Simulation summary

* interstitial In near the interface of amorphous Al2O3 on amorphous InGaZn4O7, 4.6 Å into the amorphous Al2O3 from interface 1, bonded to 5 O at charge +3, bonded to 1 Al + 3 O at charge +1: HISS (remark: one site in one model; shallow levels aren't counted; includes a wider rearrangement of the stack) stable charge across the gap of amorphous InGaZn4O7 3 e